HSE06 hybrid DFT predicts that AlAcN2 [P21/c] has an electronic part of the relative permittivity (εel) of 5.74, a frequency of the softest optical mode at the Brillouin-zone center of 51 cm⁻¹ and a highest Γ-point phonon frequency including LO–TO splitting of 847 cm⁻¹. r2SCAN meta-GGA gives InAlO2 [Pna21] a net magnetization of 0.00 μ_B/atom. r2SCAN meta-GGA predicts that KBa4Be4Nb2O18B4ICl2 [P42nm] has a calculated E_gap of 3.81 eV. r2SCAN meta-GGA gives the (110) surface of ZrNb13N [P4/mmm] a work function Φ of 4.42 eV. strained cells' stresses (r2SCAN) predicts that AgNaSb2 [Pna21] (temperature: 900, bands: hse06, carriers: electrons, doping: 19) has a longitudinal modulus M passed to AMSET of 67 GPa. r2SCAN+U gives Cr3Fe2Bi3Pb4O16 [Cm] a volume per atom of 14.8 A^3/atom. r2SCAN meta-GGA gives CoErSb [F-43m] a shear modulus μ of 55 GPa and a tensile modulus of 137 GPa. DD-r2SCANH predicts that AlMg2Li5P4 [I-42m] has a calculated E_gap of 2.59 eV. r2SCAN meta-GGA predicts that ZnCaO2 [P3m1] has a formation energy from the elements of -2.33 eV per atom. r2SCAN meta-GGA predicts that W14Al2La8O51 [P-3] has a volume per atom of 13.0 A^3/atom. r2SCAN meta-GGA gives Sc2SiBSe [P63/mmc] (spin-orbit: if heavy) an electrical resistivity due to phonon scattering at room temperature in the direction of highest conductivity (r²SCAN plus any spin-orbit coupling correction) of 16.86 μΩ-cm, a resistivity anisotropy ρ_max/ρ_min (r2SCAN, with any spin-orbit correction) of 5.16, a phonon-limited electrical resistivity at 77 K from the Ziman formula of 1.85 μΩ-cm, a relative increase in electron-phonon resistivity with temperature at room temperature in r²SCAN (spin-orbit correction included, if any) of 0.430 % per K, a τ_Drude (300 K, r2SCAN, SOC-corrected where applicable) of 13.6 fs and a bare plasma frequency from the r2SCAN functional, after any correction for spin-orbit effects of 3.95 eV. AMSET without the carriers' screening of phonons (r2SCAN's bands fitted to HSE06's, with spin-orbit coupling) gives CdTe2 [Pa-3] (temperature: 600, bands: hse06, carriers: holes, doping: 19) an AMSET-calculated hole mobility μh at 600 K of 36 cm²/(V s), a hole mobility μh at 600 K along the second-highest-mobility axis (AMSET) of 36 cm²/(V s), a POP share of the total hole scattering rate at 600 K (pure crystal) of 95 %, a Fröhlich scattering rate for holes in the pristine material at 600 K of 114.7 per ps, an AMSET carrier mobility at a p-type doping level of 10¹⁹ cm⁻³ and T = 600 K of 33 cm²/(V s) and an electrical conductivity σ computed with AMSET for 10¹⁹ cm⁻³ hole doping at 600 K of 53 S/cm.